DFT results

Formula  Case  Theory  Remark  Work of separation W_sep at the weakest plane [J m⁻²]
O-intercalated hcp Ru(0001) / hcp Ru(0001) junction at 7 O atoms per nm²  layers listed bottom to top, close-packed directions aligned  r2SCAN  this method missed its lab check; an idealized interface; the parted faces rebuild; a lower structure may exist  3.41
pair of C40-TaSi2(0001) leads joined through 6.7 × 10¹⁴ atoms cm⁻² of fluorine  layers listed bottom to top, close-packed directions aligned  RPBE  the same calculation in r2SCAN missed its lab check; an idealized interface; the parted faces rebuild  0.73